Simulation summary

Task: estimate the r2SCAN result for TiHf2Sc3N6 in C2/m.
Answer: Vzz(Hf) 1.33 ×10²¹ V/m², ηQ(Hf) 0.39, modulus of the hafnium nuclear quadrupole coupling e²Qq/h 109 MHz, highest Hf NQR frequency 22.9 MHz, Vzz(Ti) -0.64 ×10²¹ V/m² and ηQ(Ti) 0.75

Q: What does r2SCAN give for SnBaSi2O6 in Cmcm?
A: The Vzz(Si) is -2.69 ×10²¹ V/m² and the ηQ(Si) is 0.89.

Task: estimate the r2SCAN+rVV10 result for PtSbTe in Pmn21.
Answer: Vzz(Sb) 24.4 ×10²¹ V/m², ηQ(Sb) 0.04, modulus of the antimony nuclear quadrupole coupling e²Qq/h 320 MHz, highest Sb NQR frequency 96.1 MHz, Vzz(Te) -14.4 ×10²¹ V/m² and ηQ(Te) 0.84

Task: estimate the r2SCAN result for AlGaAg2La in P4/nmm.
Answer: Vzz(La) 5.20 ×10²¹ V/m², ηQ(La) 0.00, modulus of the lanthanum nuclear quadrupole coupling e²Qq/h 25.9 MHz, highest La NQR frequency 5.55 MHz, Vzz(Ga) -5.49 ×10²¹ V/m² and ηQ(Ga) 0.00

Q: What does r2SCAN+rVV10 give for PbBAsS4 in P21?
A: The Vzz(As) is -15.0 ×10²¹ V/m², the ηQ(As) is 0.14, the modulus of the arsenic nuclear quadrupole coupling e²Qq/h is 113 MHz and the highest As NQR frequency is 56.7 MHz.

Q: What does r2SCAN give for RuY2O6 in P2_1/c?
A: The Vzz(Y) is -6.63 ×10²¹ V/m², the ηQ(Y) is 0.66, the Vzz(Ru) is -7.90 ×10²¹ V/m², the ηQ(Ru) is 0.67, the modulus of the ruthenium nuclear quadrupole coupling e²Qq/h is 87.9 MHz and the highest Ru NQR frequency is 24.6 MHz.

Q: What does r2SCAN give for CoNa5O2S in P4/mmm?
A: The Vzz(Co) is 6.63 ×10²¹ V/m², the ηQ(Co) is 0.00, the modulus of the cobalt nuclear quadrupole coupling e²Qq/h is 67.3 MHz, the highest Co NQR frequency is 14.4 MHz, the Vzz(O) is 0.71 ×10²¹ V/m² and the ηQ(O) is 0.00.

Q: What does r2SCAN give for Al5PdTi4 in P4/mmm?
A: The Vzz(Pd) is 6.16 ×10²¹ V/m², the ηQ(Pd) is 0.00, the modulus of the palladium nuclear quadrupole coupling e²Qq/h is 98.3 MHz and the highest Pd NQR frequency is 29.5 MHz.

Q: What does r2SCAN give for Ba2RhHfO6 in Fm-3m?
A: The Vzz(Ba) is 0.00 ×10²¹ V/m², the Vzz(Rh) is 0.00 ×10²¹ V/m², the Vzz(Hf) is 0.00 ×10²¹ V/m², the Vzz(O) is 7.98 ×10²¹ V/m², the ηQ(O) is 0.00 and the modulus of the oxygen nuclear quadrupole coupling e²Qq/h is 4.94 MHz.

Task: estimate the r2SCAN+U result for Cu2BiRbF8 in I422.
Answer: Vzz(Rb) 5.73 ×10²¹ V/m², ηQ(Rb) 0.00, modulus of the rubidium nuclear quadrupole coupling e²Qq/h 18.5 MHz, highest Rb NQR frequency 9.24 MHz, Vzz(Bi) 2.69 ×10²¹ V/m² and ηQ(Bi) 0.00

Q: What does r2SCAN give for IrLa2K2O7 in R-3c?
A: The Vzz(K) is -3.76 ×10²¹ V/m², the ηQ(K) is 0.00, the modulus of the potassium nuclear quadrupole coupling e²Qq/h is 5.48 MHz, the highest K NQR frequency is 2.74 MHz, the Vzz(La) is -14.2 ×10²¹ V/m² and the ηQ(La) is 0.03.

Q: What does r2SCAN+rVV10 give for CdAtBr in P21/m?
A: The Vzz(Cd) is -1.47 ×10²¹ V/m², the ηQ(Cd) is 0.39, the Vzz(At) is -10.7 ×10²¹ V/m², the ηQ(At) is 0.98, the Vzz(Br) is -6.16 ×10²¹ V/m² and the ηQ(Br) is 0.46.

Q: What does r2SCAN give for La6Si2ON in Fm-3m?
A: The Vzz(N) is 0.00 ×10²¹ V/m².

Q: What does r2SCAN+rVV10 give for C26H32Cl2N4NiO2 in P-1?
A: The Vzz(Ni) is 4.49 ×10²¹ V/m², the ηQ(Ni) is 0.90, the modulus of the nickel nuclear quadrupole coupling e²Qq/h is 17.6 MHz, the highest Ni NQR frequency is 9.93 MHz, the Vzz(O) is -13.0 ×10²¹ V/m² and the ηQ(O) is 0.68.

Task: estimate the r2SCAN+rVV10 result for CdMgGeCl6 in P4_2nm.
Answer: Vzz(Ge) -1.44 ×10²¹ V/m², ηQ(Ge) 0.66, modulus of the germanium nuclear quadrupole coupling e²Qq/h 6.83 MHz and highest Ge NQR frequency 1.10 MHz

Task: estimate the r2SCAN result for Sc2CuAl8 in P4/mmm.
Answer: Vzz(Sc) -0.33 ×10²¹ V/m², ηQ(Sc) 0.00, modulus of the scandium nuclear quadrupole coupling e²Qq/h 1.74 MHz, highest Sc NQR frequency 0.373 MHz, Vzz(Cu) 0.82 ×10²¹ V/m² and ηQ(Cu) 0.00

Task: estimate the r2SCAN+rVV10 result for CdAg2GeTe2Se2 in Fmm2.
Answer: Vzz(Ag) 2.96 ×10²¹ V/m², ηQ(Ag) 0.66, Vzz(Cd) 5.73 ×10²¹ V/m², ηQ(Cd) 0.19, Vzz(Ge) -1.17 ×10²¹ V/m² and ηQ(Ge) 0.28

Q: What does r2SCAN give for MnFe3 in Imm2?
A: The Vzz(Mn) is 2.42 ×10²¹ V/m², the ηQ(Mn) is 0.64, the modulus of the manganese nuclear quadrupole coupling e²Qq/h is 19.3 MHz and the highest Mn NQR frequency is 5.42 MHz.

Q: What does r2SCAN give for AuRbH4 in C2/c?
A: The Vzz(Rb) is 0.62 ×10²¹ V/m², the ηQ(Rb) is 0.42, the modulus of the rubidium nuclear quadrupole coupling e²Qq/h is 2.01 MHz and the highest Rb NQR frequency is 1.04 MHz.

Task: estimate the r2SCAN+rVV10 result for Bi3Ba8SbBr4 in R-3m.
Answer: Vzz(Bi) 14.0 ×10²¹ V/m², ηQ(Bi) 0.04, modulus of the bismuth nuclear quadrupole coupling e²Qq/h 143 MHz, highest Bi NQR frequency 23.9 MHz, Vzz(Sb) 6.24 ×10²¹ V/m² and ηQ(Sb) 0.00

Q: What does r2SCAN+rVV10 give for SnAg3Y3Se8 in R-3m?
A: The Vzz(Ag) is 0.96 ×10²¹ V/m², the ηQ(Ag) is 0.67, the Vzz(Y) is 2.66 ×10²¹ V/m², the ηQ(Y) is 0.46, the Vzz(Sn) is -2.67 ×10²¹ V/m² and the ηQ(Sn) is 0.00.

Task: estimate the r2SCAN result for Tl2SeO4 in Pnma.
Answer: Vzz(Se) 1.12 ×10²¹ V/m² and ηQ(Se) 0.18

Task: estimate the r2SCAN+rVV10 result for C8H13ClN4O3 in C2.
Answer: Vzz(Cl) 4.29 ×10²¹ V/m², ηQ(Cl) 0.75, modulus of the chlorine nuclear quadrupole coupling e²Qq/h 8.48 MHz and highest Cl NQR frequency 4.62 MHz

Task: estimate the r2SCAN result for Rh6Mg5Si in Cmmm.
Answer: Vzz(Si) 1.02 ×10²¹ V/m² and ηQ(Si) 0.77